First-principles data

| formula | symmetry | system | functional | theoretical direct band gap [eV] |
|---|---|---|---|---|
| InBPSb | R3m | -1% uniaxial strain along [0001] | HSE | 1.236 |
| Rb₂SeCl₄IBr | I4mm | +2.4% biaxial strain in the (110) plane | GGA-PBEsol | 1.995 |
| KGaSi | P6̄m2 | - | PBEsol0 | 1.571 |
| Ga₂AlBP₄ | Amm2 | - | DFT-LDA | 0.890 |